HSE predicts that Al$_{12}$RhRu in Amm2, orthorhombic has a density of states within about 0.4 eV of the Fermi energy of 0.256 states/eV per atom.
HSE03 gives Mg2Au2Ag in P4/mbm (remark: doubtful) a density of states within about 0.4 eV of the Fermi energy of 0.261 states/eV per atom.
SOGGA gives a neutral interstitial O atom (O$_\text{i}$) in Ga$_{5}$N$_{4}$As in R3m, rhombohedral (30-atom cell) a density of states within about 0.4 eV of the Fermi energy of 0.055 states/eV per atom.
GGA-PBEsol predicts that FeTlS$_{2}$ in C2/m, monoclinic (remark: not the ground state; doubtful: the cells may be in different spin or electronic states, so their differences needn't come from the stated change) has a density of states within about 0.4 eV of the Fermi energy of 0.625 states/eV per atom.
rev-vdW-DF2 gives a Re substitutional on Mo (Re$_\text{Mo}$) (next to 8 W) in Mo$_{4}$W$_{3}$Ta in Pmmm, orthorhombic (1 in 16) a density of states within about 0.4 eV of the Fermi energy of 0.485 states/eV per atom.
GGA-PBEsol gives Mo3Rh5 in Amm2 a density of states within about 0.4 eV of the Fermi energy of 0.782 states/eV per atom.
GGA-PBEsol predicts that the neutral Pt vacancy (V$_\text{Pt}$) in Pd$_{8}$Pt$_{2}$Mg in P-1, triclinic (33-atom cell) has a density of states within about 0.4 eV of the Fermi energy of 1.276 states/eV per atom.
HSE gives NbTiY$_{2}$Si$_{2}$ in P-4m2, tetragonal a density of states within about 0.4 eV of the Fermi energy of 0.472 states/eV per atom, a spin polarization ratio near the Fermi energy of 16.64 % and a maximum atom-resolved spin moment of 0.413 μB.